Relaxed structures from a DFT study of the reaction Si-O + H2S → Si-SH + H-O of one molecule with one Si-O bond in organosilicate glass (SiCOH) with one methyl group to three Si (modelled as Si30C10O55H30)

They can include metastable forms, forms that only their symmetry keeps from distorting, and reference structures, such as a clean host or a free molecule. Many lattices were held, and may come from another functional. Learned potentials proposed many of the starting structures, and made any amorphous part.

A cell of the film with the gas or its products, at a minimum along the reaction's path (10 C, 32 H, 55 O, 1 S and 30 Si atoms), relaxed in r2SCAN+rVV10:
128
Lattice="11.9381 -0.1924 -0.2767 -0.1928 12.2302 -0.2485 -0.2786 -0.251 11.684" pbc="T T T"
Si 11.228 5 -0.259
H 9.045 8.962 -0.206
O 3.235 9.066 -0.222
O 3.245 4.093 0.01
C 8.971 10.044 -0.038
Si 4.18 2.778 0.08
O 5.731 3.235 0.054
O 2.502 6.577 0.148
Si 7.204 10.507 0.128
O 1.592 11.085 0.166
O 0.739 4.666 0.442
H 0.146 1.419 0.577
O 7.761 4.803 0.696
Si 2.256 5.103 0.797
O 4.92 7.241 0.802
H 9.523 10.267 0.88
O 6.957 11.927 0.912
O 10.326 5.369 1.039
O 6.458 9.378 1.018
H 9.714 2.298 1.247
C 0.669 1.24 1.517
H 1.566 1.866 1.531
Si 0.989 11.729 1.526
O 3.969 2.105 1.559
Si 9.03 4.633 1.708
Si 5.796 8.147 1.792
O 11.708 10.572 1.779
H 0.288 7.616 1.94
C 9.399 2.879 2.116
H 0.025 1.567 2.339
O 6.97 7.259 2.423
H 1.827 8.396 2.365
H 8.521 2.391 2.548
Si 6.601 -0.022 2.648
C 2.374 5.1 2.631
C 0.82 8.157 2.728
O 2.11 11.691 2.72
O 6.23 1.542 2.825
O 5.08 11.339 2.76
Si 4.81 2.335 2.912
H 10.208 2.835 2.854
H 2.491 4.087 3.025
H 1.432 5.491 3.025
H 3.185 5.719 3.018
O 4.805 8.697 2.955
O 5.128 3.929 3.124
O 8.685 5.403 3.101
Si -0.103 9.652 3.248
O 10.327 9.043 3.409
O 7.557 11.779 3.47
H 0.934 7.499 3.596
Si 7.634 6.493 3.664
Si 4.805 10.09 3.77
O 3.921 1.792 4.14
Si 2.086 11.211 4.273
O 6.487 5.747 4.536
O 3.391 10.266 4.51
O 0.708 10.383 4.492
Si 5.485 4.485 4.616
O 8.429 7.55 4.586
Si 9.492 8.758 4.758
O 6.05 10.06 4.824
Si 7.395 10.981 4.874
H 6.904 2.776 5.043
O 8.694 10.098 5.156
H 9.147 3.679 5.279
H 10.339 5.38 5.335
O 6.077 3.185 5.389
O 2.401 0.241 5.539
S 8.863 2.392 5.545
O 4.176 4.856 5.5
Si 3.606 1.327 5.651
O 10.52 8.403 5.939
O 7.424 -0.194 6.325
O 4.885 0.61 6.334
C 10.211 5.603 6.401
O 3.134 2.6 6.528
H 9.143 5.685 6.62
O 0.754 7.133 6.699
Si 3.543 4.137 6.825
Si 11.101 7.158 6.785
H 10.621 4.765 6.977
Si 6.204 0.378 7.228
H 7.602 9.004 7.201
O 2.202 4.938 7.254
Si 7.928 2.868 7.425
O 3.276 7.299 7.538
O 7.276 4.354 7.582
Si 1.883 6.476 7.66
O 6.791 1.768 7.819
O 4.633 4.17 8.034
O 5.804 6.512 8.088
H 8.539 10.224 8.073
O 5.68 11.542 8.137
C 7.75 9.475 8.177
O 9.172 2.749 8.442
Si 6.014 4.936 8.43
O 10.982 7.565 8.361
H 2.162 9.524 8.415
Si 4.557 7.474 8.519
O 4.994 9.014 8.488
Si 6.144 10.124 8.798
H 1.165 10.919 8.832
H 8.116 8.693 8.852
H 2.908 10.942 9.142
O 1.278 6.545 9.174
C 2.016 10.312 9.161
H 3.588 1.807 9.451
H 9.091 0.053 9.712
H 10.796 0.499 9.861
Si -0.01 7.282 9.87
Si 9.259 2.422 10.029
O 6.339 4.744 9.998
O 4.083 6.962 9.974
C 9.797 0.685 10.264
C 3.512 1.333 10.436
O 6.166 10.384 10.393
H 4.218 0.495 10.468
H 2.499 0.934 10.547
O 11.084 6.067 10.505
O 10.246 3.533 10.646
O 7.774 2.598 10.66
O 0.435 8.562 10.746
Si 1.678 9.629 10.835
H 9.204 10.293 10.82
Si 6.752 3.732 11.194
H 9.77 0.37 11.31
Si 3.459 7.276 11.425

A cell of the film after the reaction (10 C, 32 H, 55 O, 1 S and 30 Si atoms), relaxed in r2SCAN+rVV10:
128
Lattice="11.9381 -0.1924 -0.2767 -0.1928 12.2302 -0.2485 -0.2786 -0.251 11.684" pbc="T T T"
Si 11.221 5.013 -0.325
O 3.273 9.077 -0.197
H 9.079 9.066 -0.246
C 8.952 10.141 -0.067
O 3.236 4.075 -0.003
Si 4.181 2.769 0.077
O 5.728 3.236 0.051
Si 7.169 10.51 0.147
O 2.536 6.578 0.163
O 1.622 11.087 0.165
O 0.735 4.688 0.385
H 0.11 1.36 0.533
O 7.748 4.806 0.698
O 4.985 7.246 0.744
Si 2.251 5.097 0.777
H 9.506 10.381 0.845
O 6.881 11.933 0.918
O 10.322 5.368 0.976
O 6.53 9.37 1.107
H 9.748 2.32 1.166
C 0.633 1.213 1.48
H 1.516 1.859 1.481
Si 0.981 11.715 1.513
O 3.96 2.102 1.565
Si 9.043 4.633 1.677
O 11.71 10.536 1.743
Si 5.804 8.124 1.804
C 9.419 2.872 2.049
H 0.241 7.564 1.964
H -0.022 1.544 2.291
H 1.787 8.329 2.391
H 8.542 2.363 2.458
O 6.923 7.207 2.481
C 2.364 5.061 2.612
Si 6.551 -0.058 2.668
C 0.773 8.113 2.747
O 2.082 11.702 2.728
H 10.214 2.819 2.8
O 5.023 11.313 2.767
O 6.189 1.509 2.903
Si 4.765 2.313 2.933
O 4.749 8.667 2.916
H 2.428 4.037 2.991
H 1.447 5.497 3.016
H 3.212 5.628 3.001
O 8.728 5.409 3.067
O 5.145 3.885 3.179
Si -0.136 9.628 3.226
O 10.282 9.057 3.377
O 7.506 11.736 3.482
H 0.864 7.472 3.63
Si 7.664 6.449 3.682
Si 4.757 10.044 3.757
O 3.886 1.798 4.18
Si 2.05 11.187 4.269
O 3.343 10.226 4.5
O 0.665 10.37 4.472
O 6.562 5.67 4.582
O 8.443 7.522 4.593
H 6.66 2.424 4.679
Si 5.592 4.395 4.662
Si 9.483 8.748 4.744
O 6.01 9.992 4.799
Si 7.346 10.927 4.882
O 8.659 10.065 5.16
O 6.303 3.064 5.321
S 8.948 2.562 5.523
H 10.165 5.293 5.531
O 2.364 0.206 5.553
O 4.319 4.729 5.6
Si 3.568 1.287 5.681
O 10.542 8.417 5.902
O 7.168 11.948 6.103
H 10.051 2.155 6.173
O 4.855 0.565 6.339
O 3.115 2.549 6.586
C 10.108 5.657 6.561
O 0.717 7.09 6.662
H 9.053 5.81 6.804
Si 11.082 7.183 6.792
Si 3.543 4.083 6.883
Si 6.178 0.356 7.246
O 2.2 4.925 7.198
H 10.484 4.86 7.213
H 7.59 9.019 7.245
Si 7.862 2.893 7.316
O 7.142 4.348 7.505
O 3.239 7.301 7.497
Si 1.858 6.458 7.62
O 6.758 1.767 7.774
O 5.746 6.498 8.074
H 8.508 10.238 8.136
O 4.557 4.141 8.152
C 7.721 9.485 8.226
O 5.656 11.563 8.202
O 9.083 2.823 8.383
Si 5.959 4.929 8.445
O 11.043 7.677 8.351
O 4.962 9.018 8.443
H 2.174 9.515 8.417
Si 4.514 7.48 8.485
Si 6.1 10.119 8.827
H 1.179 10.907 8.848
H 8.081 8.701 8.902
O 1.266 6.52 9.14
H 2.927 10.937 9.132
C 2.038 10.303 9.165
H 3.609 1.76 9.461
H 9.116 0.086 9.573
H 10.81 0.576 9.725
Si 0.01 7.304 9.848
O 4.037 6.978 9.941
Si 9.233 2.459 9.951
O 6.358 4.756 9.997
C 9.806 0.727 10.134
O 6.075 10.31 10.436
H 4.234 0.467 10.504
C 3.526 1.301 10.452
O 11.07 6.089 10.452
H 2.513 0.9 10.564
O 10.252 3.552 10.559
O 7.779 2.602 10.662
O 0.49 8.541 10.766
Si 1.716 9.626 10.844
H 9.142 10.422 10.787
H 9.795 0.392 11.174
Si 6.753 3.735 11.191
Si 3.48 7.282 11.418

A cell of the film after the gas was taken out (10 C, 30 H, 55 O and 30 Si atoms), relaxed in r2SCAN+rVV10:
125
Lattice="11.9381 -0.1924 -0.2767 -0.1928 12.2302 -0.2485 -0.2786 -0.251 11.684" pbc="T T T"
Si 3.515 7.674 -0.202
C 9.088 9.729 -0.235
O 2.971 9.197 -0.092
O 5.774 3.122 0.041
O 1.247 11.147 -0.023
O 3.326 4.162 0.078
O 0.739 4.568 0.091
O 2.358 6.623 0.191
Si 7.39 10.229 0.232
H 0.004 1.559 0.32
Si 4.21 2.828 0.337
Si 2.152 5.089 0.709
O 10.311 5.102 0.71
H 9.725 9.731 0.652
O 7.714 4.717 0.817
O 4.78 7.421 0.752
O 7.378 11.656 1.039
H 1.448 2.046 1.21
O 6.761 9.12 1.243
C 0.551 1.424 1.256
Si 0.82 11.91 1.337
H 11.672 7.675 1.612
H 9.438 2.218 1.699
Si 9.086 4.664 1.685
O 11.526 10.866 1.709
O 4.094 2.488 1.942
Si 5.737 8.049 1.87
H -0.067 1.807 2.074
H 1.379 8.444 2.217
C 9.403 3.02 2.444
O 6.44 1.458 2.537
C 2.134 5.014 2.548
O 6.563 6.851 2.539
O 2.023 11.879 2.46
Si 6.819 -0.101 2.629
C 0.374 8.343 2.642
O 5.242 11.302 2.609
H 2.017 3.982 2.895
O 8.932 5.774 2.874
Si 11.633 9.768 2.911
H 10.36 3.032 2.978
H 3.071 5.403 2.964
H 1.311 5.608 2.953
O 4.807 8.736 3.008
Si 5.204 2.338 3.098
H 8.621 2.765 3.166
O 5.822 3.771 3.538
H 0.448 7.675 3.509
O 10.119 9.604 3.452
Si 7.717 6.547 3.614
Si 4.81 10.184 3.709
O 7.57 11.888 3.681
Si 2.049 11.432 4.026
O 8.26 7.911 4.263
O 3.344 10.493 4.283
O 0.682 10.619 4.332
O 4.561 1.67 4.425
Si 9.345 9.007 4.726
O 7.068 5.676 4.814
O 5.924 10.219 4.898
Si 6.208 4.331 5.007
Si 7.273 11.12 5.076
H 10.138 5.257 5.166
O 2.372 0.49 5.261
O 8.544 10.21 5.45
Si 3.68 1.314 5.736
O 10.424 8.369 5.725
O 7.141 3.218 5.777
O 4.827 4.633 5.812
C 10.083 5.552 6.219
O 0.655 7.114 6.449
O 7.213 -0.06 6.522
O 3.243 2.657 6.528
H 9.028 5.662 6.49
Si 10.997 7.107 6.55
O 4.576 0.386 6.716
H 10.495 4.733 6.819
O 2.351 5.1 6.84
Si 3.68 4.175 6.877
H 7.365 9.048 7.256
Si 7.344 3.079 7.388
Si 1.823 6.529 7.408
Si 5.996 0.403 7.492
O 3.114 7.518 7.455
O 6.319 1.931 7.929
O 8.822 2.752 7.965
O 6.941 4.539 7.951
O 10.895 7.514 8.129
H 8.441 10.051 8.236
O 5.545 6.694 8.277
C 7.576 9.384 8.274
H 2.163 9.705 8.324
O 4.34 4.324 8.361
O 5.746 11.651 8.517
Si 4.292 7.69 8.557
O 4.784 9.213 8.568
Si 5.692 5.155 8.761
H 7.859 8.494 8.845
H 1.141 11.062 8.791
O 1.161 6.426 8.902
Si 6.063 10.124 9.009
C 1.984 10.439 9.113
H 2.865 11.08 9.179
H 8.687 0.171 9.478
H 10.431 0.483 9.472
Si 9.097 2.557 9.584
Si -0.076 7.237 9.621
C 9.478 0.79 9.915
H 3.63 1.433 9.914
O 3.7 7.188 9.964
O 10.287 3.547 10.067
O 6.021 5.022 10.334
O 11.045 6.066 10.323
O 7.732 2.972 10.366
O 0.385 8.54 10.454
O 6.128 10.146 10.631
Si 1.513 9.694 10.727
H 9.268 10.151 10.717
H 9.505 0.581 10.99
H 2.351 0.935 11.031
C 3.413 1.177 10.958
H 8.816 8.467 11.028
Si 10.935 4.64 11.07
H 3.992 0.281 11.209
Si 6.676 3.834 11.236

A cell of the film with the gas or its products, at a minimum along the reaction's path (10 C, 32 H, 55 O, 1 S and 30 Si atoms), relaxed in r2SCAN+rVV10:
128
Lattice="11.9512 -0.0943 0.067 -0.0942 12.1278 0.0674 0.0664 0.0679 11.9111" pbc="T T T"
Si 2.714 2.258 0.209
O 2.525 5.733 0.179
Si 9.487 11.687 0.246
O 2.92 10.521 0.424
C 7.789 11.055 0.525
O 8.847 3.513 0.626
O 3.445 0.941 0.807
Si 8.409 5.078 0.768
H 7.807 10.009 0.847
O 9.748 6.003 0.915
O 0.332 6.869 1.227
H 7.263 11.642 1.284
O 1.818 2.884 1.383
O 11.61 4.274 1.501
Si 2.659 11.713 1.487
O 10.408 11.516 1.59
O 1.057 11.991 1.556
Si 11.094 5.777 1.768
O 11.463 1.768 2.129
H 6.359 4.774 2.057
Si 11.708 0.177 2.245
Si 0.443 3.171 2.151
C 7.309 5.296 2.22
H 7.088 6.357 2.374
H 4.301 2.402 2.997
H 7.762 4.906 3.139
H 9.632 8.524 3.098
H 4.348 10.943 3.114
C 3.281 11.186 3.131
H 5.243 0.927 3.264
O 10.759 5.989 3.328
H 6.028 2.506 3.366
H 11.376 8.52 3.384
H 2.738 10.275 3.41
H 8.472 10.833 3.432
C 5.105 1.957 3.593
H 10.469 10.014 3.559
O 0.803 3.55 3.671
H 5.264 6.138 3.703
C 10.426 8.941 3.726
H 8.044 0.297 3.94
H 3.097 11.929 3.912
O 11.679 11.945 3.886
C 7.964 11.355 4.244
H 6.923 11.008 4.27
H 4.211 7.293 4.515
C 4.947 6.498 4.685
O 2.696 4.933 4.799
Si 10.635 5.647 4.899
Si 1.246 4.287 5.034
O 10.834 1.934 5.135
O 9.767 4.293 5.093
H 5.815 6.906 5.203
Si 11.441 0.442 5.273
Si 4.788 2.138 5.393
O 0.171 5.44 5.412
Si 10.159 8.549 5.5
Si 4.096 5.159 5.603
O 9.953 6.917 5.646
O 4.871 3.731 5.73
O 3.338 1.542 5.871
O 8.357 2.127 5.855
Si 9.779 2.891 5.909
Si 8.732 11.047 5.898
O 10.25 11.633 6.046
O 0.869 0.61 6.052
O 8.899 9.421 6.126
O 1.331 3.219 6.245
O 5.893 1.318 6.255
O 11.496 8.933 6.345
H 4.479 9.085 6.36
Si 1.903 1.74 6.585
S 7.454 5.192 6.626
Si 7.391 1.289 6.86
H 4.28 10.718 7.019
O 7.815 11.862 6.997
O 3.776 5.585 7.133
C 4.462 9.67 7.285
O 10.257 3.069 7.441
H 8.326 5.781 7.456
H 6.621 4.847 7.617
O 1.686 9.245 7.744
H 5.452 9.605 7.746
Si 0.076 9.131 7.79
O 1.348 5.911 8.125
O 2.026 1.608 8.195
O 7.41 2.001 8.303
Si 2.935 5.991 8.427
H 5.867 7.018 8.414
Si 3.156 9.069 8.421
O 11.383 10.309 8.614
O 11.555 7.733 8.695
H 4.995 0.748 8.848
O 10.794 5.237 8.832
O 3.331 7.501 8.843
Si 10.677 3.622 8.893
Si 0.069 6.343 9.029
H 7.531 7.278 8.96
H 4.103 2.208 9.26
O 0.182 3.159 9.258
C 6.511 7.064 9.293
Si 1.045 1.816 9.473
C 4.941 1.578 9.559
Si 6.524 2.503 9.582
O 6.348 4.141 9.558
O 11.976 0.487 9.657
O 3.277 4.993 9.653
O 3.203 9.892 9.826
H 6.18 7.907 9.913
O 9.597 3.21 10.002
Si 11.571 11.062 10.027
Si 6.455 5.571 10.364
H 4.731 1.153 10.543
O 0.494 6.325 10.59
O 1.907 1.93 10.823
O 0.832 10.5 10.794
O 7.387 2.152 10.92
O 10.231 10.952 10.914
Si 2.251 9.822 11.132
Si 3.706 5.006 11.219
Si 8.914 2.538 11.303
O 7.775 5.596 11.294
O 5.158 5.686 11.365
H 7.279 11.182 11.507
O 2.002 8.294 11.568
O 9.695 1.209 11.732
O 3.846 3.473 11.726
Si 1.373 6.848 11.842

A cell of the film with the gas or its products, at a minimum along the reaction's path (10 C, 32 H, 55 O, 1 S and 30 Si atoms), relaxed in r2SCAN+rVV10:
128
Lattice="11.9512 -0.0943 0.067 -0.0942 12.1278 0.0674 0.0664 0.0679 11.9111" pbc="T T T"
Si 2.822 2.327 0.08
O 2.555 5.734 0.175
O 2.916 10.618 0.262
O 8.693 3.718 0.368
C 7.78 11.104 0.438
Si 8.364 5.289 0.611
O 3.486 1.012 0.76
O 9.762 6.113 0.811
H 7.844 10.077 0.81
O 1.789 2.935 1.143
O 0.357 6.858 1.245
H 7.247 11.708 1.179
O 11.564 4.287 1.313
O 10.41 11.589 1.423
Si 2.66 11.774 1.367
O 1.059 12.06 1.403
Si 11.071 5.776 1.681
H 6.317 4.972 1.905
O 11.458 1.818 1.992
Si 0.447 3.215 1.959
Si 11.708 0.232 2.094
C 7.28 5.461 2.084
H 7.092 6.515 2.314
H 4.474 2.225 2.844
H 9.909 8.515 2.901
H 7.735 5.002 2.969
H 4.294 10.894 2.989
C 3.239 11.182 3.004
H 8.748 10.864 3.126
H 5.406 0.769 3.213
O 10.664 5.845 3.237
H 6.167 2.361 3.327
H 11.614 8.343 3.341
H 2.654 10.289 3.257
C 5.237 1.806 3.507
O 0.85 3.602 3.468
H 10.834 9.912 3.475
H 8.192 0.272 3.647
C 10.678 8.842 3.609
O 11.677 11.988 3.731
H 5.31 6.22 3.793
H 7.118 10.929 3.816
H 3.084 11.914 3.801
C 8.139 11.321 3.907
O 2.709 5.013 4.666
Si 10.568 5.564 4.823
Si 1.276 4.296 4.86
C 5.168 6.373 4.866
O 10.782 1.93 5.027
H 4.703 7.354 5.005
Si 11.427 0.443 5.133
O 9.616 4.282 5.125
Si 4.803 2.024 5.28
O 0.121 5.351 5.29
H 6.149 6.389 5.348
Si 10.221 8.475 5.351
O 9.938 6.871 5.536
O 4.82 3.619 5.57
Si 4.087 5.064 5.553
Si 8.768 10.964 5.601
O 3.337 1.41 5.682
O 8.91 9.348 5.823
O 0.841 0.606 5.928
O 8.334 2.104 5.938
Si 9.762 2.854 5.883
O 10.255 11.589 5.876
O 1.405 3.188 6.027
O 5.874 1.241 6.21
H 4.332 9.38 6.189
O 11.466 8.88 6.308
Si 1.929 1.708 6.415
O 7.76 11.669 6.665
Si 7.375 1.086 6.776
O 3.664 5.358 7.083
H 4.215 10.892 7.098
C 4.387 9.814 7.192
O 10.357 3.073 7.364
H 5.405 9.664 7.566
Si 0.04 9.111 7.747
O 1.652 9.158 7.672
O 2.073 1.629 8.021
O 1.332 6.008 8.103
O 7.437 1.459 8.333
Si 2.929 5.976 8.349
Si 3.144 9.053 8.302
S 6.58 6.117 8.44
O 11.405 10.346 8.525
H 7.905 5.907 8.563
O 3.476 7.481 8.615
H 5.768 3.936 8.716
O 11.487 7.759 8.707
Si 10.727 3.607 8.838
O 10.83 5.226 8.847
O 5.387 3.074 8.962
Si 0.062 6.384 9.038
H 4.379 0.43 9.167
O 0.22 3.127 9.221
Si 1.177 1.831 9.355
Si 6.328 1.858 9.478
O 0.225 0.556 9.569
O 3.229 5.059 9.639
O 3.138 9.813 9.742
H 5.695 11.601 9.702
C 5.254 0.409 9.826
O 9.555 3.186 9.839
Si 11.595 11.078 9.952
H 5.415 8.838 10.3
H 7.187 8.921 10.402
Si 6.419 6.606 10.535
O 2.156 1.986 10.617
O 0.516 6.386 10.591
O 7.237 2.293 10.764
C 6.296 8.419 10.794
O 0.746 10.37 10.755
O 10.199 11.116 10.758
H 4.896 0.382 10.857
Si 8.767 2.644 11.137
Si 2.221 9.8 11.071
Si 3.752 5.073 11.164
O 5.144 5.876 11.236
O 7.768 6.005 11.194
H 7.249 11.164 11.434
O 2.067 8.298 11.627
O 9.53 1.335 11.682
O 3.975 3.56 11.706
Si 1.407 6.854 11.86
H 6.212 8.645 11.863
Si 9.51 11.869 12.029

A cell of the film after the reaction (10 C, 32 H, 55 O, 1 S and 30 Si atoms), relaxed in r2SCAN+rVV10:
128
Lattice="11.9512 -0.0943 0.067 -0.0942 12.1278 0.0674 0.0664 0.0679 11.9111" pbc="T T T"
Si 2.822 2.329 0.078
Si 9.448 11.797 0.126
O 2.554 5.74 0.17
O 2.918 10.622 0.265
O 8.689 3.715 0.371
C 7.787 11.092 0.443
Si 8.359 5.288 0.6
O 3.488 1.018 0.764
O 9.758 6.112 0.8
H 7.856 10.061 0.802
O 1.777 2.938 1.128
O 0.352 6.855 1.244
H 7.253 11.685 1.192
O 11.553 4.285 1.319
O 10.42 11.581 1.426
Si 2.669 11.777 1.373
O 1.069 12.06 1.422
Si 11.062 5.776 1.678
H 6.304 4.987 1.885
O 11.458 1.814 1.998
Si 0.443 3.213 1.957
Si 11.712 0.229 2.102
C 7.268 5.475 2.066
H 7.082 6.532 2.285
H 4.479 2.262 2.844
H 9.912 8.521 2.901
H 7.717 5.023 2.957
H 4.331 10.914 2.973
C 3.27 11.182 3
H 8.759 10.87 3.124
H 5.404 0.801 3.208
O 10.646 5.849 3.232
H 2.706 10.275 3.248
H 6.171 2.388 3.335
H 11.615 8.338 3.345
C 5.238 1.836 3.508
O 0.858 3.6 3.464
H 10.844 9.911 3.477
H 8.216 0.284 3.645
C 10.681 8.842 3.61
O 11.676 11.988 3.74
H 5.331 6.2 3.793
H 7.127 10.951 3.806
H 3.109 11.903 3.806
C 8.15 11.332 3.903
O 2.707 5.014 4.67
Si 10.561 5.568 4.819
Si 1.273 4.3 4.857
C 5.162 6.381 4.857
O 10.778 1.933 5.029
H 4.677 7.358 4.955
Si 11.423 0.447 5.14
O 9.612 4.285 5.128
Si 4.799 2.04 5.281
O 0.117 5.357 5.277
H 6.131 6.429 5.361
Si 10.218 8.478 5.351
O 9.932 6.874 5.536
O 4.819 3.632 5.59
Si 4.085 5.077 5.557
Si 8.768 10.969 5.6
O 3.33 1.426 5.671
O 8.908 9.352 5.821
O 0.837 0.612 5.934
O 8.328 2.11 5.936
Si 9.757 2.857 5.885
O 10.253 11.594 5.885
O 1.394 3.196 6.029
O 5.867 1.246 6.206
H 4.324 9.346 6.196
O 11.461 8.88 6.311
Si 1.926 1.717 6.413
O 7.752 11.674 6.657
Si 7.368 1.091 6.771
O 3.66 5.39 7.082
H 4.238 10.862 7.102
C 4.39 9.781 7.198
O 10.349 3.072 7.368
H 5.407 9.613 7.569
O 1.647 9.156 7.678
Si 0.034 9.111 7.75
O 2.078 1.634 8.019
O 1.32 6.002 8.103
O 7.428 1.463 8.329
Si 3.136 9.049 8.313
Si 2.916 5.976 8.357
S 6.576 6.102 8.425
O 11.402 10.347 8.529
H 7.898 5.879 8.552
H 5.752 3.913 8.719
O 3.451 7.48 8.653
O 11.478 7.758 8.707
Si 10.725 3.604 8.842
O 10.82 5.223 8.854
O 5.372 3.056 8.982
Si 0.052 6.383 9.039
H 4.36 0.419 9.232
O 0.223 3.13 9.219
Si 1.182 1.835 9.353
Si 6.325 1.845 9.485
O 0.228 0.56 9.564
O 3.218 5.045 9.637
O 3.132 9.825 9.744
H 5.7 11.584 9.668
C 5.268 0.385 9.844
O 9.559 3.174 9.847
Si 11.595 11.084 9.952
H 5.441 8.843 10.268
H 7.211 8.904 10.409
Si 6.417 6.598 10.52
O 2.165 1.983 10.611
O 0.512 6.39 10.59
O 7.241 2.28 10.766
C 6.307 8.412 10.78
O 0.744 10.38 10.761
O 10.199 11.125 10.758
H 4.962 0.329 10.891
Si 8.767 2.637 11.145
Si 2.219 9.808 11.076
Si 3.747 5.073 11.161
O 5.138 5.879 11.224
O 7.765 5.989 11.174
H 7.256 11.16 11.438
O 2.06 8.303 11.627
O 9.53 1.333 11.7
O 3.974 3.565 11.712
H 6.201 8.637 11.847
Si 1.403 6.858 11.859

A cell of the film after the gas was taken out (10 C, 30 H, 55 O and 30 Si atoms), relaxed in r2SCAN+rVV10:
125
Lattice="11.9512 -0.0943 0.067 -0.0942 12.1278 0.0674 0.0664 0.0679 11.9111" pbc="T T T"
O 2.589 5.836 0.146
Si 2.737 2.342 0.213
Si 9.51 11.708 0.305
O 2.959 10.607 0.424
O 8.754 3.569 0.625
Si 8.357 5.152 0.647
C 7.827 11.039 0.592
O 3.455 1.032 0.842
O 9.727 6.032 0.846
H 7.866 9.997 0.924
O 0.33 6.819 1.287
H 7.282 11.623 1.339
O 1.819 2.989 1.358
O 11.53 4.253 1.49
Si 2.728 11.776 1.519
O 10.478 11.502 1.611
O 1.126 11.999 1.675
Si 11.032 5.762 1.757
H 6.271 4.893 1.878
C 7.194 5.463 2.031
O 11.503 1.771 2.125
Si 0.437 3.201 2.135
H 6.929 6.523 2.096
Si 11.747 0.188 2.289
H 7.632 5.159 2.988
H 4.528 11.062 3.044
H 4.263 2.518 3.074
H 9.732 8.579 3.072
C 3.449 11.228 3.114
H 5.285 1.087 3.257
O 10.62 5.93 3.312
H 11.46 8.461 3.43
H 2.983 10.269 3.369
H 8.62 10.935 3.365
H 5.973 2.695 3.492
H 10.64 10.008 3.582
C 5.08 2.079 3.658
O 0.808 3.581 3.652
C 10.524 8.939 3.737
H 5.428 5.934 3.833
H 8.087 0.352 3.893
H 3.247 11.922 3.934
O 11.649 12.006 3.94
H 7.008 11.014 4.09
C 8.031 11.402 4.157
H 4.742 7.28 4.743
O 2.675 5.022 4.8
C 5.199 6.29 4.84
Si 10.534 5.647 4.904
Si 1.229 4.334 5.013
O 10.752 1.997 5.171
O 9.592 4.359 5.213
Si 11.378 0.505 5.315
O 0.086 5.426 5.374
H 6.141 6.395 5.387
Si 4.714 2.117 5.459
Si 10.159 8.562 5.496
O 9.904 6.945 5.638
Si 4.053 5.137 5.677
Si 8.706 11.055 5.839
O 3.268 1.463 5.863
O 8.267 2.184 5.945
O 4.716 3.675 5.919
Si 9.7 2.932 5.977
O 0.775 0.677 6.131
O 8.871 9.434 6.051
O 10.198 11.676 6.073
O 1.352 3.265 6.222
O 5.825 1.287 6.298
O 11.451 8.949 6.403
H 4.399 8.982 6.412
Si 1.866 1.775 6.603
Si 7.328 1.238 6.884
O 7.74 11.814 6.921
H 4.251 10.63 7.041
O 3.662 5.684 7.144
C 4.413 9.585 7.326
O 10.205 3.13 7.497
Si 0.027 9.15 7.847
O 1.641 9.207 7.801
H 5.41 9.504 7.769
O 1.234 5.969 8.144
H 5.817 6.714 8.122
O 2.019 1.692 8.211
H 7.58 6.553 8.264
O 7.394 1.831 8.37
Si 2.821 6.002 8.457
Si 3.107 9.034 8.487
O 11.394 10.369 8.649
C 6.654 6.735 8.823
O 11.457 7.782 8.772
H 4.993 0.566 8.979
Si 10.636 3.655 8.959
O 10.714 5.273 8.957
O 3.255 7.477 8.962
Si 11.939 6.3 9.166
H 4.091 2.046 9.287
O 0.164 3.223 9.285
H 6.719 7.74 9.254
Si 1.045 1.891 9.495
O 6.338 3.992 9.511
C 4.925 1.437 9.638
Si 6.5 2.372 9.625
O 3.145 4.938 9.632
O 11.975 0.56 9.677
O 3.168 9.891 9.867
O 9.572 3.163 10.048
Si 11.575 11.136 10.053
Si 6.483 5.486 10.154
H 4.699 1.068 10.641
O 0.49 6.391 10.637
O 1.925 1.996 10.834
O 0.835 10.601 10.842
O 10.228 11.024 10.93
O 7.37 2.073 10.972
O 7.784 5.603 11.121
O 5.17 5.75 11.114
Si 3.712 5.06 11.151
Si 2.234 9.884 11.185
Si 8.875 2.53 11.361
H 7.324 11.143 11.569
O 3.88 3.552 11.732
O 1.924 8.388 11.692
O 9.684 1.245 11.865
Si 1.374 6.896 11.893
